First-principles data

crystal; case; functional; remark; ²⁹Si HFC A_xx (principal value of smallest magnitude) [MHz]; ²⁹Si A-tensor principal component of second-largest magnitude [MHz]; ²⁹Si A-tensor eigenvalue of greatest magnitude [MHz]
Si; Zn_Si–Zn_Si center, charge 0, spin 1, about D3d symmetry, nucleus: Si with 4 Si at 2.34 to 2.36 Å, 2.34 Å from the atom with the most spin, mean of 12 alike; HSE; "the ground state is unsure; probably depends on the cell's size; the isotropic part lacks core polarization"; -0.20; 2.80; 3.23